First-principles data

We ran DFT (r2SCAN) on tetragonal Sr2Rh4ZnGe3 (space group P-4m2) and found that its average net Bader charge per Sr atom is 1.39 e, its average net Bader charge per Rh atom is -0.77 e, its average net Bader charge per Zn atom is 0.26 e and its average net Bader charge per Ge atom is 0.01 e.
When rhombohedral La6RuRhPt2 (space group R3) is calculated with DFT (r2SCAN), the reflectivity for light of wavelength 450 nm is 49 %, the reflectivity for light of wavelength 550 nm is 48 %, the reflectivity for light of wavelength 633 nm is 50 % and the reflectivity for light of wavelength 650 nm is 51 %.